Simulation summary

Task: estimate the r2SCAN+rVV10 result for the reaction Hf(NEtMe)4 → Hf(NEtMe)3* + NEtMe* (with further changes of bonds; Hf(NEtMe)4 = tetrakis(ethylmethylamido)hafnium) on clean C54-TiSi2(001) (1.57 nm² cell) (remark: other bonds change too; the saddle may be that of another motion; the slab has a lower form).
Answer: Hf-N distance at the transition state (a bond that the reaction breaks) 3.68 Å and lower bound on the transition state's imaginary frequency 189 cm-1

Q: What does r2SCAN+rVV10 give for the reaction Hf(NMe2)4 → Hf(NMe2)3* + NMe2* (dissociative adsorption) on bare AlN(10-10) (0.93 nm² cell) (remark: crowded by its periodic images; the saddle covers only a later part of the step)?
A: The Hf-N distance at the transition state (a bond that the reaction forms) is 2.21 Å, the N-Al distance at the transition state (a bond that the reaction forms) is 1.92 Å, the Hf-N distance at the transition state (a bond that the reaction breaks) is 3.67 Å and the lower bound on the transition state's imaginary frequency is 131 cm-1.

Q: What does r2SCAN+rVV10 give for the reaction Hf(NMe2)4 → Hf(NMe2)3* + NMe2* (dissociative adsorption) on W(110) clean surface (1.13 nm² cell)?
A: The Hf-N distance at the transition state (a bond that the reaction breaks) is 2.45 Å and the lower bound on the transition state's imaginary frequency is 65 cm-1.

Q: What does r2SCAN+rVV10 give for the reaction Hf(NMe2)4 → Hf(NMe2)3* + NMe2* (dissociative adsorption) on Pt(111) clean surface (1.07 nm² cell) (remark: crowded by its periodic images; its electronic state is in doubt; the saddle covers only a later part of the step)?
A: The Hf-N distance at the transition state (a bond that the reaction breaks) is 3.07 Å and the lower bound on the transition state's imaginary frequency is 29 cm-1.

Q: What does r2SCAN+rVV10 give for the reaction Hf(NMe2)4 → Hf(NMe2)3* + NMe2* (Hf(NMe2)4 = tetrakis(dimethylamido)hafnium) on bare WC(0001), ending in W (0.88 nm² cell) (remark: crowded by its periodic images)?
A: The Hf-N distance at the transition state (a bond that the reaction breaks) is 2.63 Å and the lower bound on the transition state's imaginary frequency is 185 cm-1.

Task: estimate the r2SCAN+rVV10 result for the reaction Hf(NEtMe)4 → Hf(NEtMe)3* + NEtMe* (Hf(NEtMe)4 = tetrakis(ethylmethylamido)hafnium) on clean Mo(110) surface (1.12 nm² cell) (remark: an unconfirmed saddle; crowded by its periodic images).
Answer: Hf-N distance at the transition state (a bond that the reaction breaks) 2.81 Å and lower bound on the transition state's imaginary frequency 24 cm-1

Task: estimate the r2SCAN+rVV10 result for the reaction Hf(NEtMe)4 → Hf(NEtMe)3* + NEtMe* (Hf(NEtMe)4 = tetrakis(ethylmethylamido)hafnium) on clean TiN (100) facet (1.16 nm² cell) (remark: crowded by its periodic images).
Answer: Hf-N distance at the transition state (a bond that the reaction breaks) 3.57 Å and lower bound on the transition state's imaginary frequency 164 cm-1

Task: estimate the r2SCAN+rVV10 result for the reaction HfCp(NMe2)3 → Hf(C5H5)(NMe2)2* + NMe2* (HfCp(NMe2)3 = (cyclopentadienyl)tris(dimethylamido)hafnium) on bare Cu(111) (0.88 nm² cell) (remark: crowded by its periodic images).
Answer: Hf-N distance at the transition state (a bond that the reaction breaks) 3.32 Å and lower bound on the transition state's imaginary frequency 87 cm-1